{"compound": "α-cristobalite SiO2(101) with 4.9 single silanols per nm²", "system": "band of the O-H stretch of weakly hydrogen-bonded OH bonded to Si (4 modes per cell), 1.6 nm² cell", "method": "r2SCAN+rVV10", "remark": "not checked against measurements", "IR band intensity per simulation cell (electric field along the surface normal) [km/mol]": 74}
{"compound": "otherwise clean Si(001)-2×1", "system": "band of the Si-H stretch of SiH bonded to Ge and two Si (one mode per cell) at the reacting site after the step SiH2* → SiH* + H* (bridging neighbouring atoms of two dimers in one row (Si and Ge)), 2.4 nm² cell", "method": "PBEsol", "remark": "not checked against measurements; the product may have lower forms", "IR band intensity per simulation cell (electric field along the surface normal) [km/mol]": 2.4}